Calculated properties

## Si (space group Fd-3m), interstitial Pt at the perfect 60° dislocation, Burgers vector 1/2⟨110⟩, line along ⟨110⟩, glide plane (111), core structure: glide set, with a 5/7 ring and its core atoms paired along the line, one defect per 15.4 Å of line
HSE06 on r2SCAN geometries results
remark: not checked against measurements
most stable charge state (at the core, Fermi level at mid-gap): 0.00 e
most stable charge state (in the bulk, Fermi level at mid-gap): 0.00 e

## K atom inserted into amorphous HfO2, EF = (E_VBM + E_CBM)/2
r2SCAN+rVV10 on r2SCAN geometries results
remark: not checked against measurements; a learned potential made the glass
most stable charge state: 1 e

## an extra Co atom in densified amorphous SiO2, Fermi level at mid-gap
DD-PBE0 on r2SCAN geometries results
remark: not checked against measurements; the glass is a bond-switching model
most stable charge state: 2 e

## an extra La atom in densified amorphous SiO2, Fermi level at mid-gap
HSE06 on r2SCAN geometries results
remark: not checked against measurements; the glass is a bond-switching model
most stable charge state: 1 e